Calculated properties

1. SiO2(101) (α-cristobalite, 4.9 single silanols/nm²), band of the symmetric C-H stretch of CH3 bonded to C (2 modes per cell) at the reacting site after the step O-H* + Ru(EtCp)(dmpd) → O-Ru(dmpd)* + EtCpH (dmpd = 2,4-dimethylpentadienyl), 1.6 nm² per periodic cell: GGA-PBEsol (remark: such values missed their lab check in r2SCAN+rVV10; the product may have lower forms) harmonic vibrational frequency (intensity-weighted average) 2945 cm⁻¹